r2SCAN predicts that Sn at the Σ3 symmetric tilt GB (coherent twin, plane (112), axis [1-10]) in bcc W (occupying W lattice sites, 1.36 solutes per nm²) has a minimum Sn–W separation of 2.75 Å, a QTAIM (Bader) atomic charge of the Sn solute of -0.07 e and an expansion normal to the boundary relative to the clean boundary of 0.03 Å.